Computed values

Compound & Space group & Method & Result \\
\hline
ordered Sr$_{0.75}$Ca$_{0.25}$H$_{2}$ & I4/mmm, #139 & r2SCAN meta-GGA & CBM effective mass 0.52 m₀ \\
Mg$_{2}$Pd$_{3}$Sn & C2/m, #12 & r2SCAN meta-GGA & DOS near E$_{F}$ (about ±0.4 eV) 0.340 states/eV per atom \\